Computed values

orthorhombic Nb$_{2}$B$_{3}$ (010)/hexagonal InGaO$_{3}$ (10$\bar{1}$0) interface; r2SCAN+rVV10 (remark: this method failed a lab check: work of separation); work of interfacial separation 2.36 J/m2
hexagonal MoN (10$\bar{1}$0) contact to cubic SrO (100); r2SCAN+rVV10 with HSE06 band edges (remark: this method failed a lab check: a barrier's change between two metals on one substrate); Schottky barrier to the conduction band 1.95 eV; Schottky barrier to the valence band 2.83 eV
monolayer BiOCl stacked on monolayer SiH; r2SCAN+rVV10; interfacial binding energy (E$_{b}$) 7.84 meV/Å^2; van der Waals gap 2.61 Å; interface dipole energy -0.0231 eV
Zr$_{5}$N$_{2}$ [C2/c, monoclinic]; r2SCAN; volumetric mass density 6.62 g/cm³; ΔE vs. competing phases 17 meV atom⁻¹; atomization energy per atom 6.60 eV atom⁻¹; density of states at the Fermi level 0.58 per eV per atom